DFT results

Task: estimate the r2SCAN result for an O atom (bonded to 1 In and 2 Zn at 1.92 to 2.05 Å) in a-InZnO (In:Zn = 1:3) (no defects, quench #7) (remark: such values missed their lab check; a learned potential made the glass).
Answer: NQCC C_Q for ¹⁷O 3.58 MHz and asymmetry parameter η of the electric field gradient tensor 0.51

Task: estimate the r2SCAN result for an O atom (bonded to 3 In; 3.25 Å from the defect) at an O vacancy holding two H (charge 0; as two H on metals; the missing O was bonded to 3 In; nearest metals In at 2.2 Å, In at 2.3 Å, In at 2.4 Å, In at 3.2 Å and In at 3.2 Å) in amorphous In2O3 (remark: such values missed their lab check; a learned potential made the glass).
Answer: NQCC C_Q for ¹⁷O 6.17 MHz and asymmetry parameter η of the electric field gradient tensor 0.25